Sc6O in P-31m (-3% uniaxial strain along [0001]) was studied in DFT (r2SCAN), where its cell length a equals 5.740 Å, its unit-cell parameter c equals 5.061 Å, its density ρ equals 3.286 g/cm^3, its avg. NN distance r_NN equals 2.232 Å, its d_min(O–first shell) equals 2.232 Å and its longest O–X distance (X = first-shell neighbor) equals 2.232 Å.
Within DFT (r2SCAN), AuIn2 in Fm-3m is found to have a cell length a of 6.566 Å, a density ρ of 10.01 g/cm^3 and an avg. NN distance r_NN of 2.843 Å. When it is measured, a = 6.51 Å (CaF2 type) and the density is 10.3 g/cm³.
LaYGa2 in Amm2 was studied in DFT (r2SCAN), where its cell length a equals 4.158 Å, its lattice constant b equals 4.464 Å, its unit-cell parameter c equals 11.29 Å, its density ρ equals 5.824 g/cm^3 and its avg. NN distance r_NN equals 2.880 Å.
Within DFT (PBEsol), SnPb2CGe2 in I-4m2 is found to have a cell length a of 4.155 Å, a unit-cell parameter c of 18.05 Å, a density ρ of 7.358 g/cm^3 and an avg. NN distance r_NN of 2.507 Å.
Within DFT (r2SCAN), InGa2P3 in C222, #21 is found to have a cell length a of 5.598 Å, a lattice constant b of 16.79 Å, a unit-cell parameter c of 5.616 Å, a density ρ of 4.370 g/cm^3 and an avg. NN distance r_NN of 2.401 Å.
Zn3AsBr3 in Pm, #6 was studied in DFT (r2SCAN), where its cell length a equals 6.700 Å, its lattice constant b equals 4.101 Å, its unit-cell parameter c equals 7.001 Å, its density ρ equals 4.409 g/cm^3, its avg. NN distance r_NN equals 2.434 Å and its lattice parameter β (conventional cell) equals 90.64 deg.
Within DFT (r2SCAN), Mo3WO12 in P1 (-3% biaxial strain in the (001) plane) is found to have a cell length a of 4.989 Å, a lattice constant b of 5.118 Å, a unit-cell parameter c of 7.935 Å, a density ρ of 5.440 g/cm^3, an avg. NN distance r_NN of 1.760 Å and a relative change in the (001) interplanar spacing of 1.865 %.
BaInFeF6 in P3m1, #156 was studied in hybrid DFT (HSE06), where its cell length a equals 5.838 Å, its unit-cell parameter c equals 4.732 Å, its density ρ equals 5.017 g/cm^3 and its avg. NN distance r_NN equals 2.118 Å.
Pd4Ge in P2/m, #10 was studied in DFT (r2SCAN), where its cell length a equals 4.040 Å, its lattice constant b equals 3.929 Å, its unit-cell parameter c equals 5.370 Å, its density ρ equals 10.47 g/cm^3, its avg. NN distance r_NN equals 2.477 Å and its mean interatomic distance between palladium and its 2 nearest neighbouring atoms equals 2.480 Å.
Ti3VAl2C2 in P3m1, #156 was studied in DFT (r2SCAN), where its cell length a equals 3.006 Å, its unit-cell parameter c equals 13.58 Å, its density ρ equals 4.258 g/cm^3 and its avg. NN distance r_NN equals 2.259 Å.
In2SnSe5 in P1, #1 was studied in hybrid DFT (HSE06), where its cell length a equals 6.646 Å, its lattice constant b equals 6.745 Å, its unit-cell parameter c equals 7.085 Å, its density ρ equals 4.497 g/cm^3 and its avg. NN distance r_NN equals 2.531 Å.
Within DFT (PBEsol), InAuSb2 in Cmmm, #65 is found to have a cell length a of 5.837 Å, a lattice constant b of 8.345 Å, a unit-cell parameter c of 4.207 Å, a density ρ of 8.999 g/cm^3 and an avg. NN distance r_NN of 2.788 Å.
Within DFT (r2SCAN), Al4N3P in Pm, #6 is found to have a cell length a of 5.286 Å, a lattice constant b of 3.276 Å, a unit-cell parameter c of 5.751 Å, a density ρ of 3.017 g/cm^3, an avg. NN distance r_NN of 1.944 Å and a lattice parameter β (conventional cell) of 90.52 deg.
Ga2Al3As5 in Cm, #8 (-2.4% uniaxial strain along [100]) was studied in hybrid DFT (HSE06), where its cell length a equals 13.01 Å, its lattice constant b equals 4.031 Å, its unit-cell parameter c equals 9.826 Å, its density ρ equals 4.368 g/cm^3, its avg. NN distance r_NN equals 2.433 Å and its d_min(Al–first shell) equals 2.431 Å.
Within DFT (r2SCAN), TiW2 in P-3m1, #164 is found to have a cell length a of 4.458 Å, a unit-cell parameter c of 2.776 Å, a density ρ of 14.44 g/cm^3, an avg. NN distance r_NN of 2.719 Å and a shortest W nearest-neighbor distance of 2.702 Å.
Within DFT (r2SCAN), ZrTiMo2Si4 in Pm, #6 is found to have a cell length a of 4.952 Å, a lattice constant b of 4.009 Å, a unit-cell parameter c of 6.091 Å, a density ρ of 6.094 g/cm^3, an avg. NN distance r_NN of 2.540 Å and a lattice parameter β (conventional cell) of 92.68 deg.